Calculated properties

r2SCAN gives BaSnF6 (space group Fm-3m) (+1.6% (001) biaxial strain, out-of-plane dimension fixed) an energy relative to the unstrained structure of 4.213 meV per atom and a ⟨σ∥⟩ (tension positive) of 1.675 GPa.

r2SCAN+D3(BJ) predicts that ZrSe2 (space group R-3m) (under an applied pressure of 4 GPa) (remark: doubtful: the gap is so narrow that the bands may be crossed or inverted) has a calculated E_gap of 0.04 eV. Experiment gives ZrSe2 (1T, P-3m1) at ambient pressure a band gap of 1.1 eV.